Computed values

Formula & Space group & Theory & Elastic constant (C44) [GPa] & Elastic constant (C55) [GPa] & Elastic constant (C66) [GPa] \\
\hline
Ba$_2$Sn$_3$Sb$_6$ & Pnma & r2SCAN+rVV10 & 29.1 & 17.0 & 24.6 \\